1. Ga2MgGeN4 [Pmn21, orthorhombic]: G₀W₀@HSE06 excess of the least direct gap over the band gap by G0W0 from HSE06 0.00 eV